| Formula | Case | Functional | Remark | Result |
|---|---|---|---|---|
| CH₃CCH₃ adspecies on the Si termination of NiSi₂(111) | - | RPBE//rev-vdW-DF2 | the same calculation in rev-vdW-DF2 missed its lab check | formation energy referenced to gas-phase CH₄ and H₂ 3.39 eV |
| CCHCHCHCCHO/Mo(111) | - | rev-vdW-DF2 | this method missed its lab check | formation energy relative to CH₄(g), H₂O(g) and H₂(g) 4.56 eV |
| SiH₃SiH₂SiH₂(ads) on TiSi₂(021) (C49 structure, Si termination, a < c < b) | - | optB88-vdW//rev-vdW-DF2 | the same calculation in rev-vdW-DF2 missed its lab check | formation energy referenced to gas-phase SiH₄ and H₂ -1.08 eV |
| an O vacancy holding one H in amorphous In-Sn-Zn oxide (In:Sn:Zn = 3:1:2) | mean over sites, Fermi level at the conduction band minimum, against ½O2 and ½H2 | HSE06 (relaxed in HSE06) | a learned potential made the glass; not checked against measurements | defect formation energy, q = +1 2.63 eV |
| MoI2 adsorbed on Mo/N-terminated β-Mo2N(001) | - | RPBE//rev-vdW-DF2 | the same calculation in rev-vdW-DF2 missed its lab check; the program warned about an electronic state | formation energy, ΔE_form, using solid Mo, HI gas and H₂ gas as references -1.95 eV |
| Cu(CH3C(O)CHC(CH2)O)(acac) adsorbed on Cu(111) | acac: acetylacetonate | RPBE//rev-vdW-DF2 | the same calculation in rev-vdW-DF2 missed its lab check | formation energy ΔE_f with respect to solid copper and gaseous CH₄, H₂O and H₂ 15.04 eV |
| CH₃CH₂C(O)CHCHCHC/Ru(0001) | - | optB88-vdW//rev-vdW-DF2 | the same calculation in rev-vdW-DF2 missed its lab check | formation energy relative to CH₄(g), H₂O(g) and H₂(g) 5.19 eV |
| N on O's site in amorphous InGaZnO4 of low density (5.24 g/cm³) | at an O site originally bonded to Ga at 1.81 Å, Ga at 1.86 Å, Zn at 2.00 Å, Fermi level at the conduction band minimum, against ½N2 and ½O2 | r2SCAN meta-GGA | a learned potential made the glass; not checked against measurements, and a related check on crystals missed; a single hole may be bound too weakly; one site in one model | defect formation energy, q = 0 4.47 eV |